Calculated properties

Calculations on tetragonal BeAg2GeSe4 [No. 82] with HSE06 yield a calculated E_gap of 1.73 eV.

Calculations on orthorhombic ordered CdTe0.25S0.75 [No. 31] with derived from AMSET without the carriers' screening of phonons (r2SCAN's bands fitted to HSE06's, with spin-orbit coupling), and from the phonons' Boltzmann equation (r2SCAN+rVV10) yield a figure of merit zT at 600 K and optimal hole doping, with κl scaled from its 300 K value of 0.154.

Calculations on the (10-10) surface plane of hexagonal AuSb [No. 194] with r2SCAN yield a work function Φ of 4.44 eV.

With r2SCAN+rVV10, we obtain for orthorhombic TiCu2Cs2Te4 [No. 21] an elastic shear modulus of 17 GPa and a Young's modulus (Y) of 43 GPa.

Calculations on tetragonal gadolinium oxytelluride [No. 139] with Boltzmann equation in r2SCAN (remark: without scattering by spins) yield a κL anisotropy (max/min) at 300 K from the r²SCAN phonon BTE of 3.42, a κ_lat along the lowest-conductivity axis (T = 300 K, BTE, r²SCAN) of 1.94 W m⁻¹ K⁻¹ and a directionally averaged lattice contribution to the thermal conductivity at 300 K (DFT, r2SCAN) of 5.07 W m⁻¹ K⁻¹.

With r2SCAN+rVV10, we obtain for the (211) surface plane of cubic BiBa3O [No. 221] a surface energy of 0.49 J/m2.

Calculations on the (103) surface of BiSc2O2 [I4/mmm] with r2SCAN+rVV10 yield a work function Φ of 3.82 eV.

Calculations on cubic ZnNbTi2 [No. 225] with r2SCAN+rVV10 (remark: the magnetic order is undecided) yield a highest magnetic moment on any atom of 0.19 μB, a volume magnetization μ0M of 0.00 T, an abs((N_↑ − N_↓)/(N_↑ + N_↓)) at EF of 0.00 % and an energy by which FM order is favored over the best competing order of 0.0 meV per magnetic atom.

With r2SCAN with the coupling to phonons, we obtain for trigonal Cu2YLiGe2 [No. 164] a linear specific heat coefficient γel (r2SCAN, incl. any SOC correction) of 7.00 mJ/(mol K²).

With AMSET without the carriers' screening of phonons (r2SCAN's bands fitted to HSE06's, with spin-orbit coupling), we obtain for hexagonal GaTe [P63/mmc] an AMSET-predicted Seebeck coefficient α at nh = 10¹⁹ cm⁻³ and T = 600 K of 243 μV K⁻¹, an intrinsic hole–polar-phonon scattering rate at 600 K of 47.3 per ps and a fraction of hole scattering due to polar phonons in the pure crystal at 600 K of 82 %.

Calculations on Cs2NaBiCl6 [Fm-3m] with r2SCAN yield an elastic shear modulus of 11 GPa and a Young's modulus (Y) of 29 GPa.

Calculations on orthorhombic Al2Co3B2 [No. 65] with r2SCAN yield a width of the hyperbolic energy window of 0.00 eV, a chroma of 3, a CIELAB L* of 71, an a* (redness/greenness) of 0.00, a CIE b* of 3 and a lowest principal plasma energy of 3.02 eV.

With Boltzmann equation in the hybrid HSE06, we obtain for SrV4O9 [P4/n] (temperature: 600) (remark: without scattering by spins) a mean phonon thermal conductivity at 600 K from Boltzmann transport with the HSE06 hybrid functional of 3.20 W m⁻¹ K⁻¹, a lowest directional lattice thermal conductivity at 600 K from the Boltzmann transport equation with HSE06 of 1.58 W m⁻¹ K⁻¹ and a κL,max/κL,min at 600 K (HSE06, BTE) of 2.54.

With r2SCAN, we obtain for Ca8Ni [Fm-3m] a volumetric mass density of 1.81 g/cm^3, an energy relative to the most stable decomposition products of 14 meV atom⁻¹, a cohesion energy of 2.39 eV atom⁻¹ and an electronic density of states at the Fermi level N(EF) of 0.93 per eV per atom.

With HSE06, we obtain for tetragonal Ga2Sr3O6 [No. 139] a calculated smallest valence-to-conduction band separation at the same k-point of 3.57 eV and a calculated energy gap including spin-orbit interaction of 2.85 eV.

With the study of doping limits (r2SCAN, against HSE06's band edges), we obtain for cubic Zn2Ge3O8 [No. 212] a p-type Fermi-level pinning energy above the valence-band maximum of 2.30 eV.

With r2SCAN, we obtain for PdAu4In2 [Cmmm] a resistivity ρ at 300 K of 15.7 μΩ-cm.

With a thermal average over PBEsol's bands (fitted to HSE06's), we obtain for orthorhombic cesium strontium bromide [No. 62] (carriers: electrons) an electron conductivity effective mass (HSE06) of 0.367 m_e.

Calculations on the (10-12) surface plane of hexagonal PtTi3C2 [No. 194] with r2SCAN yield a surface energy of 2.18 J/m2.

With G₀W₀@r2SCAN, we obtain for Ti3SiN2 [P63/mmc] a G0W0 electron lifetime at 2 eV of 3.8 fs, a mean free path for inelastic scattering of 2 eV electrons at the G0W0 level of 0.8 nm, a mean free path for inelastic scattering of 5 eV electrons at the G0W0 level of 0.3 nm, a τh at 2 eV (G₀W₀) of 6.0 fs and a hole IMFP at 2 eV (G0W0) of 3.1 nm.

Calculations on tetragonal Ga2Ca3O6 [No. 139] with r2SCAN+rVV10 yield an enthalpy of formation of -2.74 eV atom⁻¹.

With r2SCAN, we obtain for the (211) surface plane of tetragonal Ta2Ba3O8 [No. 88] a surface energy of 0.63 J/m2.

Calculations on cubic ordered Mg0.75Cd0.25S [No. 215] with Boltzmann equation in r2SCAN yield an off-diagonal fraction κOD/κL at 300 K (BTE, r2SCAN) of 1.83 %, a κL anisotropy (max/min) at 300 K from the r²SCAN phonon BTE of 1.00, a κ_lat along the lowest-conductivity axis (T = 300 K, BTE, r²SCAN) of 12.69 W m⁻¹ K⁻¹, a mean phonon Γ/ω at 300 K (r2SCAN BTE) of 0.94 % and a directionally averaged lattice contribution to the thermal conductivity at 300 K (DFT, r2SCAN) of 12.7 W m⁻¹ K⁻¹.

Calculations on triclinic Mg3Na5Sb2O10 [No. 1] with r2SCAN+U (remark: without LO-TO splitting) yield an ω_max(Γ) of 642 cm^-1.

With r2SCAN, we obtain for the (010) surface plane of orthorhombic Zr2ScN3 [No. 71] a surface energy of 1.59 J/m2.

Calculations on orthorhombic In2AuY [No. 63] with r2SCAN yield a volumetric mass density of 9.35 g/cm^3, an energy relative to the most stable decomposition products of 47 meV atom⁻¹, a cohesion energy of 3.72 eV atom⁻¹ and an electronic density of states at the Fermi level N(EF) of 0.40 per eV per atom.

Calculations on orthorhombic ordered Ta0.5Nb0.5 [No. 65] with r2SCAN yield a bulk modulus K of 189 GPa.

With r2SCAN, we obtain for the (102) surface of Sr2Sc2(B2O5)(BO3)2 [P-1] a VBM depth below vacuum of 5.81 eV.

Calculations on orthorhombic Ho4BS3 [No. 65] with r2SCAN yield an elastic shear modulus of 67 GPa and a Young's modulus (Y) of 163 GPa.

Calculations on MgZnO2 [P3m1] with HSE06 yield a total magnetic moment per atom of 0.00 Bohr magnetons per atom.

Calculations on TbCuAl [P-62m] with r2SCAN yield an atomic volume of 19.0 Å³/atom.

Calculations on Hf2ZrGaN [Cmcm] with r2SCAN yield an elastic shear modulus of 104 GPa and a Young's modulus (Y) of 258 GPa.